Calculated properties

RbTlFe2O4 [R-3] | r2SCAN+U | net moment 0.00 μB per atom